DFT results

compound & space group & system & method & result \\
\hline
monoclinic HfO$_{2}$ & - & Re substitutional on Hf, charge +2, spin 1/2, about C1 symmetry, nucleus: Hf with 7 O at 2.02 to 2.26 Å, 3.33 Å from the atom with the most spin & r²SCAN on HSE06 geometries & Voronoi spin population of the atom 0.001 electrons \\
4H-SiC & P6$_{3}$mc & Sc substitutional on Si adjacent to the C vacancy, 4H polytype, charge -2, spin 1/2, on the hexagonal site of C and the quasi-cubic site of Si, about Cs symmetry, nucleus: Si with 4 C at 1.87 to 1.89 Å, 5.83 Å from the atom with the most spin, mean of 2 alike & DFT-HSE06 & Voronoi spin population of the atom 0.003 electrons; N$_{s}$↑ − N$_{s}$↓ in the atom's PAW sphere 0.001 electrons; l = 1 component of the spin population in the atom's PAW sphere 0.001 electrons \\